First-principles data

The reaction Zr(NMe2)4 → C8H23N4Zr* + H* (by C-H scission; Zr(NMe2)4 = tetrakis(dimethylamido)zirconium) at a full inhibitor layer of bis(dimethylamino)dimethylsilane (bound by SiMe2(NMe2)2 → SiC4H12N* + C2H6N*; 1.3 per nm²) on bare (110) face of tungsten (slab cell with a surface area of 1.48 nm²) was studied in r2SCAN+rVV10 (remark: not checked against measurements), where its ETS relative to the separated reactants equals 0.71 eV, its ΔE‡ (from the adsorbed state) equals 1.51 eV and its ΔETS, inhibited minus uninhibited surface, each at its best site equals 4.49 eV. The reaction Ru(chd)(CO)3 → Ru(chd)(CO)2* + CO* (Ru(chd)(CO)3 = tricarbonyl(1,3-cyclohexadiene)ruthenium) at a full inhibitor layer of butanal (bound by butanal → C4H7O* + ½ H2; 5.6 per nm²), less one molecule per cell, on bare TiN(100) (1.78 nm² cell) was studied in r2SCAN+rVV10, where its interatomic distance between the reacting ruthenium and carbon atoms at the transition state equals 2.68 Å and its interatomic distance between the reacting carbon and titanium atoms at the transition state equals 2.41 Å. an excess Ir atom in non-crystalline SiO2 (in the +3 charge state, mean over the most stable site of each cell) was studied in r2SCAN meta-GGA (remark: this method missed its lab check; a learned potential made the glass), where its shortest interatomic distance from Ir equals 1.96 Å. A Ga atom (bonded to 4 O at 1.83 to 1.89 Å) in amorphous In-Ga-Zn-O (In:Ga:Zn = 1:1:2) (non-defective cell, melt-quench realization 5) was studied in HSE06 on r2SCAN geometries (remark: such values missed their lab check; a learned potential made the glass), where its ⁷¹Ga quadrupole coupling constant (C_Q) equals -22.1 MHz. Within ωB97M-V//PBE0-D3(BJ), the gas-phase reaction SiH3(NSi2H6) + HF → SiH2F(NSi2H6) + H2 (NSi2H6: disilylamido) is found to have a 298 K reaction enthalpy of -137.2 kJ mol⁻¹, a reaction Gibbs free energy at 298 K and 1 bar of -133 kJ mol⁻¹, a reaction Gibbs free energy at 500 K and 1 bar of -130 kJ mol⁻¹ and a reaction Gibbs free energy at 700 K and 1 bar of -128 kJ mol⁻¹. the aqueous cleavage of the Si-O bond of Si(OH)3-OSi(OH)3 (a cluster model of SiO2) by water (helped by F⁻) (3 further explicit waters, etchant at 1 mol/L, associative path) was studied in ωB97M-V/SMD//B3LYP-D4 (remark: this method missed its lab check), where its electronic energy of the pre-reaction complex with respect to the separated reactants equals -84.4 kJ mol⁻¹, its electronic energy change from the isolated reactants to the first TS (silicon–oxygen bond formation and hydrogen transfer) equals -26.6 kJ mol⁻¹, its E_elec rel. to isolated reactants (INT, adduct) equals -24.0 kJ mol⁻¹, its ΔE(TS2, Si–O cleavage + H transfer) vs. separated reactants equals -22.0 kJ mol⁻¹ and its ΔEel(separated reactants → product complex) equals -79.8 kJ mol⁻¹. A surface Ta atom (bonded to 5 N, and to Si of the adsorbate; 0.6 Å below the adsorbate-free surface's top heavy atom) beside reacted SiMe3Cl (split into C3H9Si (on Ta) and Cl (on Ta)) on clean, distorted cubic TaN(100) surface (coverage 0.65 × 10¹⁴ cm⁻²) was studied in r2SCAN+rVV10 (remark: the thin slab distorts; the surface is metastable, as it has a lower form; other products may be lower), where its smallest bonded Ta–N distance equals 2.15 Å, its max. Ta-N bond distance equals 2.32 Å and its Ta–Si(ads) bond length equals 2.64 Å. The model's 48 O atoms bonded to four Hf in the monoclinic HfO2(010) in a stack of monoclinic HfO2(010) between TiN(001) electrodes with 3.7 more O per nm² was studied in PBEsol on r2SCAN geometries (remark: atoms' shifts narrowly missed their lab check; one small model of the interface; the shift's zero is unsure by a few tenths of an eV), where its mean initial-state O 1s chemical shift referenced to the average binding energy in monoclinic HfO2(010) between 3 and 5.5 Å from the metal equals 0.22 eV, its minimum initial-state (IS) core-level shift ΔEIS of O 1s, with the mean binding energy 3 to 5.5 Å away from the metal in monoclinic HfO2(010) taken as zero equals -0.05 eV and its initial-state shift of the oxygen 1s binding energy (highest value, relative to the mean in monoclinic HfO2(010) at 3–5.5 Å from the metal) equals 0.35 eV.